First-principles data

We ran r2SCAN+rVV10 on an antiparallel bilayer of GaSe-type AlSe on SnS2 with its upper layer shifted 5/6 of the cell's long diagonal from AbC CbbC stacking (sites lettered from the bottom, anions in capitals, strained to a common lattice, AbC AccA is at 1/3) (remark: not checked against measurements) and found that its energy relative to AbC AccA stacking is 44.28 meV per unit cell, its perpendicular distance between facing atomic planes of neighbouring layers is 3.600 angstrom and its electrostatic potential difference (vacuum above minus vacuum below) is 33.4 mV.
We ran r2SCAN+rVV10 on a bilayer of GaSe-type Ga2SSe (S-Ga-Ga-Se from the bottom) on HfS2 with its upper layer shifted 7/12 of the cell's long diagonal from AbC CbbC stacking (sites lettered bottom to top, anions in capitals, strained to a common lattice, AbC AccA at 1/3) (remark: not checked against measurements) and found that its energy relative to AbC AccA stacking is 15.35 meV per unit cell, its perpendicular distance between facing atomic planes of neighbouring layers is 3.202 angstrom and its electrostatic potential difference (vacuum above minus vacuum below) is 207.7 mV.
When an antiparallel bilayer of GaSe-type AlSe on ZrS2 midway between AbC AccA and AbC BaaB stacking (sites lettered from the bottom, anions in capitals, strained to a common lattice) is calculated with HSE06-D3(BJ) on r2SCAN+rVV10 geometries (remark: not checked against measurements; sensitive to the layer spacing, which this method didn't relax), the energy relative to AbC AccA stacking is 26.01 meV per unit cell.
We ran optB86b-vdW on an antiparallel bilayer of GaSe-type AlS on HfS2 in AbC BaaB stacking (sites lettered from the bottom, anions in capitals, strained to a common lattice) (remark: not checked against measurements) and found that its energy relative to AbC AccA stacking is 11.84 meV per unit cell, its perpendicular distance between facing atomic planes of neighbouring layers is 3.130 angstrom, its electrostatic potential difference (vacuum above minus vacuum below) is 6.2 mV, its rigid-layer shear mode frequency is 14.8 cm^-1 and its layer-breathing mode (LBM) frequency for rigid layers is 36.2 cm^-1.